First-principles data

| formula | symmetry | case | method | remark | surface energy γ [J m⁻²] |
|---|---|---|---|---|---|
| tetragonal YScCu2 | P4/mmm | (110) face, film thickness 7.0 Å | HISS | doubtful: it includes the strain energy of another functional's geometry | 1.24 |
| half-Heusler HfRuSb | - | (110) face, film thickness 17.7 Å | hybrid DFT (HSE06) | doubtful: it includes the strain energy of another functional's geometry | 1.51 |
| orthorhombic AuAg | Pmma | (001) face, film thickness 10.0 Å | EAM (force field) | - | 1.19 |
| hexagonal NiSn | P6/mmm | (10-11) face, film thickness 8.3 Å | hybrid DFT (HSE06) | doubtful: it includes the strain energy of another functional's geometry | 1.28 |